Computed values

Compound, Space group, System, Theory, Remark, Result, expt.
Pt(110) surface, -, 12.5 Å film, r2SCAN, -, specific surface energy 2.09 J/m², Pt (Fm-3m): mean surface energy = 2.28 J/m² (at the melting point)
orthorhombic TiWSi4, F222, -, MACE-MPA-0 (machine-learned potential), without LO-TO splitting, top zone-centre optical mode 391 1/cm, -
monoclinic PtPdSe4(010) surface, P2_1/c, 11.6 Å film, LDA, doubtful: it includes the strain energy of another functional's geometry, specific surface energy 0.83 J/m², -
WTiO4, Cmmm, "(010) surface, 13.7 Å film", PBE, -, density of states within about 0.2 eV of the Fermi energy 0.640 states/eV per atom, -
NaSbSeTe, R3m, -, PBEsol, -, second-order elastic constant C33 46.09 GPa; second-order elastic constant C44 19.40 GPa; polycrystalline Poisson's ratio ν (Hill average) 0.264; polycrystalline longitudinal sound velocity 3.419 km/s; polycrystalline shear wave velocity 1.936 km/s; Debye characteristic temperature from elastic data 211.1 K, -
orthorhombic Sr2PdO3, Immm, "gold dopant on a palladium site, 1 in 5", LAK, -, maximum local spin moment 0.306 μB, -
trigonal EuZn2P2(11-20) surface, P-3m1, 6.0 Å film, PBEsol, doubtful, density of states within about 0.2 eV of the Fermi energy 0.522 states/eV per atom; spin polarization ratio near the Fermi energy 83.52 %, -
trigonal InGaAlAs3(11-20) surface, P3m1, 4.1 Å film, HSE06@PBE, -, calculated direct band gap 2.494 eV, -
Rh(311) surface, -, 9.1 Å film, r2SCAN+rVV10, -, density of states within about 0.2 eV of the Fermi energy 1.419 states/eV per atom, -
ThB2C, R-3m, "N substituting for B, 1 in 12", PBEsol, -, ΔE_sub 1.45 eV, -
monoclinic InB3N2P2, Cm, -, r2SCAN, -, cell volume per atom 13.1 Å3/atom, -
Zn2TeS, P-4m2, -, Stillinger-Weber (force field), -, cell volume per atom 24.2 Å3/atom, -
trigonal TlAlPAs(11-20) surface, P3m1, 12.3 Å film, HSE06, -, VBM depth below vacuum 5.12 eV, -
orthorhombic BN, Fmm2, "two-dimensional crystal, 5 layers", LDA, -, electron affinity (EA) 2.01 eV, "BN (cubic, F-43m): electron affinity = -0.3 eV"
rhombohedral Sb2Te3, R-3m, "two-dimensional crystal, 2 layers", HSE06, -, calculated direct band gap 0.606 eV, -
half-Heusler TaCoSb(110) surface, -, 4.2 Å film, PBE, -, calculated VBM–CBM gap 0.00 eV, -
Li2TaNbO6, R3, "Hf substituting for Nb, 1 in 4", PBE, -, net magnetic moment of the simulation cell (spin only) 1 μB; maximum local spin moment 0.084 μB, -
trigonal PbGe7, P3m1, -, PBE, -, cell length a 4.168 Å; cell length c 13.86 Å, -
trigonal ordered In0.5Ga0.5Sb, P3m1, -, AM05, doubtful: it includes the strain energy of another functional's geometry, heat of formation -0.10 eV atom⁻¹, -
tetragonal SrBiS2F, P4/nmm, "two-dimensional crystal, 1 layer", SevenNet-l3i5+D3(BJ) (machine-learned potential), -, heat of formation -1.86 eV atom⁻¹, -
YGa2N3, P3m1, "neutral N interstitial, 24-atom cell", PBEsol, "doubtful: the moment doesn't fit the electron count, so bands are partly filled on this k-mesh", net magnetic moment of the simulation cell (spin only) 0.892 μB; maximum local spin moment 0.183 μB, -
orthorhombic ScS, Immm, -, r2SCAN, -, density of states within about 0.4 eV of the Fermi energy 0.492 states/eV per atom, -
hexagonal ZrMoN2, P-6m2, -, PET-OMAD-S (machine-learned potential), -, Hill shear modulus 176.2 GPa; Young's modulus (Voigt–Reuss–Hill average) 437.4 GPa; second-order elastic constant C11 509.2 GPa; second-order elastic constant C12 143.6 GPa; second-order elastic constant C13 159.1 GPa; second-order elastic constant C33 603.5 GPa, -
monoclinic Ge2BiSb3Te8, Pm, "neutral interstitial copper atom, 28-atom cell, from the pure elements", LDA, doubtful: it includes the strain energy of another functional's geometry, defect formation enthalpy ΔH_f 0.36 eV, -